DFT results

compound & system & theory & specific surface energy [J/m²] & experiment \\
\hline
(110)-oriented zinc blende gallium monophosphide surface & thickness t = 9.6 Å & r2SCAN & 0.92 & surface energy 1.5 J/m² (single crystal, (110) face, indentation bend fracture) \\